formula	case	theory	remark	binding energy of occupied level 37 counted down from the HOMO, degenerate levels counted once [eV]	binding energy of occupied level 38 counted down from the HOMO, degenerate levels counted once [eV]	binding energy of occupied level 39 counted down from the HOMO, degenerate levels counted once [eV]	binding energy of occupied level 40 counted down from the HOMO, degenerate levels counted once [eV]
gaseous CuH(dmap)	name: (1-dimethylamino-2-propoxo)hydridocopper	G0W0@ωB97X-D3(BJ)//ωB97X-D3(BJ)	not checked against measurements	23.8	24.2	28.9	29.8